| crystal | space group | case | theory | remark | result |
|---|---|---|---|---|---|
| Al$_{3}$PAs$_{2}$ | P3m1, #156 | - | PBE+D3(BJ) | - | conduction-band effective mass 0.32 m_0 |
| SnPtSe$_{4}$ | C2/m, #12 | - | optB88-vdW | - | average volume per atom 24.8 Å3/atom |
| cubic KGeI$_{3}$ | - | - | r2SCAN | - | calculated band gap 0.52 eV |
| wolframite-type ScTaO$_{4}$ | - | ε$_{biax}$ = -4.5% in the (001) plane | HSE06 | - | calculated band gap 5.69 eV |
| Cd6S5Se | P3m1 | - | PET-MAD-S 1.6 (machine-learned potential) | - | formation enthalpy -0.82 eV/atom |
| AgAl | Pmmn | +1.2% biaxial strain in the (010) plane | RPBE | - | electronic DOS g(E$_{F}$) 0.256 states/eV per atom; strain energy 1.094 meV atom⁻¹; average in-plane stress (tensile positive) 0.909 GPa |
| SnSi$_{5}$Ge$_{6}$ | C2, #5 | +2% biaxial (010) strain at constant perpendicular cell length | PBEsol | without LO-TO splitting | maximum zone-center phonon frequency (no LO-TO splitting) 383 cm-1 |
| IrPt$_{3}$Ge$_{4}$ | Pm, #6 | - | PBE+SOC | doubtful: it includes the strain energy of another functional's geometry | formation enthalpy -0.40 eV/atom |
| NbTiN$_{2}$ | P4/mmm, #123 | - | r2SCAN | - | density of states within about 0.2 eV of the Fermi energy 0.435 states/eV per atom; Fermi velocity averaged over the Fermi surface 8.366 10⁵ m/s |
| InGaSe$_{3}$ | Cm, #8 | - | HSE06@PBE | - | calculated smallest direct gap 1.195 eV |
| La$_{2}$TaNbO$_{8}$ | C2, #5 | ε$_{biax}$ = -0.75% in the (100) plane | r2SCAN | - | cell length a 7.267 Å; lattice parameter b 11.41 Å; c-axis length 5.140 Å; ρ 6.851 g/cm³; average nearest-neighbor distance ⟨d$_{NN}$⟩ 1.982 Å; shortest Ta–neighbor distance in the first coordination shell 1.870 Å |
| α-BeCl$_{2}$ | - | ε$_{biax}$ = +2.4% in the (001) plane | HSE03 | - | calculated smallest direct gap 7.963 eV |
| Cu$_{3}$HgC | Pm$\bar{3}$m, #221 | ε$_{biax}$ = -1.2% in the (001) plane | MACE-MPA-0 (machine-learned potential) | without LO-TO splitting | maximum zone-center phonon frequency (no LO-TO splitting) 471 cm-1 |
| GdNi$_{2}$Ge$_{2}$ | I4/mmm, #139 | - | PBE | - | total magnetic moment per atom 1.44 μ_B/atom |
| In$_{3}$Te$_{2}$S | I4/mmm, #139 | pressure: 6 GPa | SCAN | - | density of states within about 0.2 eV of the Fermi energy 0.377 states/eV per atom |
| CdHg$_{2}$Zn$_{2}$S$_{5}$ | Imm2, #44 | ε$_{biax}$ = -0.75% in the (010) plane | mBJ | - | conduction-band effective mass 0.23 m_0 |